trigonal TlAgGeCl<sub>6</sub> in P312, trigonal | SevenNet-l3i5 (machine-learned potential) | Voigt–Reuss–Hill shear modulus: 3.52 GPa | Hill-averaged Young's modulus: 9.88 GPa | elastic tensor component C<sub>11</sub>: 29.80 GPa | elastic tensor component C<sub>12</sub>: 21.27 GPa | elastic tensor component C<sub>13</sub>: 12.29 GPa | elastic tensor component C<sub>33</sub>: 17.68 GPa
orthorhombic CN in Pnnm, orthorhombic, uniaxial strain ∥ [010]: +1% | HSE06 | computed energy gap: 5.3 eV
cubic GaRhTiMg in F-43m, cubic | RPA@r2SCAN | E<sub>f</sub>: -0.5 eV atom⁻¹
BaCu2GaS4 in I-42m | PBEsol (remark: without LO-TO splitting) | highest optical phonon frequency at Γ: 365 cm^-1
cubic MnZr<sub>3</sub>O in Pm-3m, cubic, uniaxial strain ∥ [110]: -1% | PBEsol | lowest zone-centre optic mode frequency (negative when imaginary): 128.3 cm^-1
monoclinic Sr<sub>6</sub>Te<sub>5</sub>Se in C2/m, monoclinic | PBEsol | bulk elastic modulus: 37 GPa
tetragonal SrSe<sub>3</sub> in P-42<sub>1</sub>m, tetragonal | PET-OMat-S (machine-learned potential) | lowest zone-centre optic mode frequency (negative when imaginary): 45.35 cm^-1
C2BrNO in P-1 | HSE06+D3 | mean atomic volume: 21 Å3/atom
ZnAgCu in I4mm | HISS+SOC | mean atomic volume: 15 Å3/atom
tetragonal Ru<sub>2</sub>YCaSi<sub>2</sub> in P4mm, tetragonal | HSE06 | DOS within ~0.2 eV of E<sub>F</sub>: 0.416 states/eV per atom
Ba3MgO4 in Pm-3m | LDA | effective mass of electrons: 0.25 m₀
orthorhombic Ra<sub>4</sub>TeSeF<sub>4</sub> in Cmmm, orthorhombic | r2SCAN | computed energy gap: 3.1 eV
trigonal BiYO<sub>2</sub>S in P3m1, trigonal | MACE-MPA-0+D3(BJ) (machine-learned potential) | lowest zone-centre optic mode frequency (negative when imaginary): 93.93 cm^-1
orthorhombic Rh<sub>6</sub>Li<sub>3</sub>Si<sub>2</sub>Ge in Immm, orthorhombic | r2SCAN | mass density: 8.784 g/cc | avg. NN distance r<sub>NN</sub>: 2.490 Å | a: 4.089 Å | b-axis lattice constant: 5.784 Å | cell length c: 12.26 Å | average distance d<sub>avg</sub> from Ge to the 8 nearest atoms: 2.528 Å
tetragonal GaHgZnKSe<sub>4</sub> in I-4, tetragonal | PBEsol | effective mass of electrons: 0.09 m₀
rhombohedral Ti<sub>3</sub>S<sub>3</sub>Se<sub>2</sub>Te in R3, rhombohedral, cell parameters taken from Hf<sub>3</sub>S<sub>3</sub>Se<sub>2</sub>Te | r2SCAN+D3(BJ) | lowest zone-centre optic mode frequency (negative when imaginary): 81.80 cm^-1
ScBN2 in R3m | PBEsol (remark: doubtful) | directional harmonic mean hole mass ⟨1/m<sub>h</sub>*⟩⁻¹: 1.996 m₀
trigonal Zn<sub>4</sub>Hg<sub>2</sub>S<sub>3</sub>Te<sub>3</sub> in P3m1, trigonal | r2SCAN | E<sub>f</sub>: -0.5 eV atom⁻¹
monoclinic Au<sub>3</sub>AgLi<sub>4</sub>S<sub>4</sub> in C2/m, monoclinic | EV93 | effective mass of electrons: 0.58 m₀
monoclinic AuRb<sub>4</sub>Br<sub>2</sub>Cl in P2/m, monoclinic | r2SCAN | mean atomic volume: 40 Å3/atom
TiMnRhGe in F-43m | HISS | computed lowest direct bandgap: 2.093 eV
rhombohedral SnMgS<sub>3</sub> in R-3, rhombohedral | r2SCAN+D3(BJ) (remark: without LO-TO splitting) | highest optical phonon frequency at Γ: 362 cm^-1
trigonal Cd<sub>2</sub>PbSSe<sub>2</sub> in P3m1, trigonal | MACE-MPA-0 (machine-learned potential) | bulk elastic modulus: 53 GPa
CaSc2ZrO6 in R3, at 2.5 GPa | r2SCAN+D3(BJ) (remark: without LO-TO splitting) | highest optical phonon frequency at Γ: 681 cm^-1